La4PtCu3 (Pmm2) by r2SCAN meta-GGA → density of states within about 0.4 eV of the Fermi energy 0.865 states/eV per atom, G_VRH 10.76 GPa, E_VRH 30.37 GPa, VRH Poisson's ratio 0.411, longitudinal wave velocity of the polycrystalline aggregate 3.030 km s⁻¹, polycrystalline transverse sound velocity 1.179 km s⁻¹
ZrPt6Zn5 (C2/m), neutral point defect V_Zn (site 1 of 3), 36-atom simulation cell by r2SCAN+SOC (remark: doubtful) → density of states within about 0.4 eV of the Fermi energy 0.250 states/eV per atom
IrCo2Al3 (P4/mmm), point defect Mn_Ir, substituted fraction x = 1/4 by GGA-PBEsol → density of states within about 0.4 eV of the Fermi energy 0.466 states/eV per atom, spin polarization P close to the Fermi level -25.72 %, net spin magnetic moment per cell 0.887 μ_B, max. atomic spin moment m_s 1.624 μ_B
In6As5Sb (P-1) by GGA-PBEsol → density of states within about 0.4 eV of the Fermi energy 0.476 states/eV per atom
CuPb2 (Fm-3m) by SOGGA (remark: doubtful) → density of states within about 0.4 eV of the Fermi energy 0.576 states/eV per atom
Ru2Cl5Br (Amm2) by rev-vdW-DF2 → density of states within about 0.4 eV of the Fermi energy 0.726 states/eV per atom
Nb4MoCN4 (P3m1), Ta substituting for Nb (site 2 of 4), 1 in 16 by r2SCAN+SOC → density of states within about 0.4 eV of the Fermi energy 0.167 states/eV per atom
HfCuZn (P31m) by GGA-PBEsol → density of states within about 0.4 eV of the Fermi energy 0.620 states/eV per atom
FePt2Ni (P4mm) by GGA-PBEsol → density of states within about 0.4 eV of the Fermi energy 1.162 states/eV per atom, spin polarization P close to the Fermi level -25.70 %, max. atomic spin moment m_s 2.851 μ_B
NbMo3S4Se4 (P-6m2), point defect Sb_Mo (next to 3 S and 3 Se), doped with 8.33% antimony by rVV10 → density of states within about 0.4 eV of the Fermi energy 0.329 states/eV per atom
Y2CuAl7 (P4mm) by DFT-LDA → density of states within about 0.4 eV of the Fermi energy 0.381 states/eV per atom
Ta2Mn3Ge (R-3m), neutral Mn vacancy, 24-atom cell by r2SCAN+rVV10 → density of states within about 0.4 eV of the Fermi energy 0.772 states/eV per atom, spin polarization P close to the Fermi level 4.19 %, net spin magnetic moment per cell 16.87 μ_B, max. atomic spin moment m_s 2.398 μ_B
W2MoAl (Ama2), point defect Nb_Mo, substituted fraction x = 1/8 by HSE06 hybrid DFT → density of states within about 0.4 eV of the Fermi energy 0.306 states/eV per atom
LaSc2Ga2 (I4/mmm), Nb substituting for Sc, 1 in 10 by r2SCAN meta-GGA → density of states within about 0.4 eV of the Fermi energy 0.886 states/eV per atom
MoNiSi (Pnma) by MVS → density of states within about 0.4 eV of the Fermi energy 0.677 states/eV per atom
NbRhP (Pnma), neutral point defect V_Nb, 24-atom simulation cell by MVS → density of states within about 0.4 eV of the Fermi energy 0.492 states/eV per atom